Computed values

Calculations on a substitutional Ni impurity at the Si site (Ni$_{Si}$) in zinc-blende Ge$_{0.5}$Si$_{0.5}$ (modeled as ordered, uncharged defect) with PBEsol (remark: rough, as its electronic state depends on the k-points; the force constants are rough; sensitive to a small gap between the defect's levels) yield a radial force constant k$_{r}$ between Ni and each of its 4 nearest Ge neighbours of 6.7 eV/Å².